[DFT-PBE] SbFeO₃ (space group R3m), +0.75% uniaxial strain along [0001]: average electron effective mass = 3.24 m0
[LAK] Ge2SbGaS5 (space group P3m1) (remark: doubtful: the gap is so narrow that the bands may be inverted): average electron effective mass = 0.28 m0
[PBE+D3(BJ)] GaB3N2P2 (space group Pmm2): average electron effective mass = 0.23 m0
[PBE+D3] InAlN₂ (space group Cm), +1.6% biaxial strain in the (001) plane: average electron effective mass = 0.15 m0
[DFT-PBEsol] KNaTa₂O₆ (space group P4/mmm) (remark: doubtful): average electron effective mass = 0.39 m0
[DFT-PBEsol] Al₄PAs₂Sb (space group Pm), +1.6% uniaxial strain along [001]: average electron effective mass = 0.24 m0
[DFT-r2SCAN] Mo₃WS₈ (space group Imm2), +0.5% uniaxial strain along [100] (remark: doubtful): average electron effective mass = 0.58 m0
[PBEsol+D3(BJ)] BaH2 (space group Pnma): average electron effective mass = 0.57 m0
[revPBE] CdHgZnTe₃ (space group Imm2) (remark: doubtful: the gap is so narrow that the bands may be inverted): average electron effective mass = 0.03 m0
[GLLB-SC] Cd3SSe2 (space group R3), +3% biaxial strain in the (0001) plane, other dimensions held: average electron effective mass = 0.11 m0
[rev-vdW-DF2] PF₅ (pentafluorophosphorane) (space group P6₃/mmc), +4.5% shear strain between [1-100] and [0001]: average electron effective mass = 0.72 m0
[DFT-PBEsol] InGaAl₂O₆ (space group R3), -3.6% biaxial strain in the (0001) plane, other dimensions held: average electron effective mass = 0.35 m0
[DFT-PBEsol] Sc2GaAlO6 (space group R3), +1.5% shear strain between [0001] and [1-100] (remark: doubtful): average electron effective mass = 2.38 m0
[GLLB-SC] 2H-aluminium nitride: average electron effective mass = 0.32 m0
[DFT-r2SCAN] GaAlO3 (space group R32): average electron effective mass = 0.34 m0
[DFT-PBEsol] Li₂TaNbO₆ (space group R3), +1.5% biaxial strain in the (11-20) plane: average electron effective mass = 1.01 m0